Computed values

According to DFT (PBEsol), rock-salt neodymium monosulfide (biaxially strained by +2% in the (001) plane) has a net magnetic moment μ of 1.86 μB per atom.
At the RPBE level, a two-dimensional structure of Mg₂PBr (remark: doubtful) shows an IP of 4.31 eV.
According to r2SCAN+rVV10, Zr₄S₂Se₃Te₃ in P3m1 has an E_form of -1.28 eV atom⁻¹.
At the DFT (PBE) level, rhombohedral LaAlO3 in R-3c shows a hole conductivity effective mass (directional harmonic mean) of 1.652 m_e.
At the r2SCAN meta-GGA level, Hf₂TiNbN₄ in R3m (biaxially strained by +2% in the (0001) plane) (remark: doubtful) shows an elastic strain energy of 11.40 meV per atom.
At the DFT (PBE) level, GdCuSb₂ in P4/nmm (biaxially strained by -1% in the (100) plane) shows a c-axis lattice parameter of 9.849 Å, a crystal density of 8.347 g/cm³, an average nearest-neighbor distance ⟨dNN⟩ of 2.894 Å, a shortest Gd–neighbor distance in the first coordination shell of 3.186 Å, a longest Gd bond length in the first coordination shell of 3.299 Å and an ε⊥ (normal to the (100) plane) of 0.887 %.
According to DFT (PBE), K₂PdH₄ in I4/mmm has a volume of 18.8 Å³ per atom.
According to r2SCAN meta-GGA, Ga₂B₂N₃As in P6̄m2 (in the Al₂B₂N₃As lattice) has a me* of 0.19 m_e.
At the DFT-LDA level, V6PN2 in P-31m (P-31m order with 33% unlike pairs) shows an E_form of -0.91 eV atom⁻¹.
At the PBE+U level, Cu₂CoMn₃O₈ in P2/c shows a net magnetic moment μ of 0.86 μB per atom.
According to SCAN, a two-dimensional structure of molybdenum diselenide (uniaxial strain εyy = +2%, y in-plane and ⊥ shortest lattice vector) (remark: without LO-TO splitting) has an ω_max(Γ) of 356 cm⁻¹.
At the DFT (PBEsol) level, Ru₃Pt in P6̄m2 shows a calculated E_gap of 0.00 eV.
According to HSE06@PBE, Hg₄SiS₆ in Cc has a calculated minimum vertical band gap of 1.282 eV.
At the DFT (PBE) level, rock-salt lead selenide shows a Poisson's ratio (Hill) of 0.256, a longitudinal acoustic velocity (polycrystalline average) of 3.247 km s⁻¹, a transverse wave speed cT in a polycrystalline solid of 1.860 km s⁻¹ and a θD from elastic constants of 197.9 K. Experiment gives it a Poisson's ratio of 0.27 (polycrystal), a longitudinal speed of sound of 3200 m/s (300 K, ultrasonic pulse-echo), a transverse speed of sound of 1750 m/s (300 K, ultrasonic pulse-echo) and a Debye temperature of 138 K (200 K, calorimetric).
According to PBE+D3(BJ), Mg2AsI in R3m has a calculated E_gap of 0.79 eV.
At the WC level, CoSn in Pm-3m shows a near-Fermi-level density of states (DOS, window half-width ≈ 0.2 eV) of 1.010 states/eV per atom, a mean Fermi speed of 2.375 10⁵ m/s, a DOS spin polarization near EF of -61.73 % and a largest atomic spin magnetic moment of 0.611 Bohr magnetons.
At the PBE0 level, Li2ZnTiH8 in P-1 (+3% uniaxial strain along [001]) shows a calculated E_gap of 3.11 eV.
At the DFT (PBEsol) level, Mg3ZnSe4 in R-3m shows an E_form of -1.04 eV atom⁻¹.
At the DFT (PBE) level, InBN₂ in R3m (remark: doubtful) shows an average ε∞ of 8.181 and a static refractive index n(0) averaged over directions of 2.860.
According to DFT-LDA, BaCaSn2O6 in P4/mmm has an E_form of -2.60 eV atom⁻¹.
According to r2SCAN+D3(BJ), HgZn in P6̄m2 (remark: doubtful) has a mean Fermi speed of 12.98 10⁵ m/s.
According to optB88-vdW, a sheet of HfZrP2ICl has an electron affinity (EA) of 4.65 eV.
According to rVV10, ScSnGeSbSe₅ in P3m1 (biaxially strained by +1% in the (0001) plane) has a lattice parameter a of 4.115 Å, a c-axis lattice parameter of 16.29 Å, a crystal density of 5.236 g/cm³, an average nearest-neighbor distance ⟨dNN⟩ of 2.829 Å, a shortest Ge–neighbor distance in the first coordination shell of 2.819 Å and a longest Ge bond length in the first coordination shell of 2.978 Å.
At the HSE06@PBE level, LiZnBiS₄ in I4̄ (external pressure of 0.5 GPa) shows a calculated E_gap of 1.51 eV.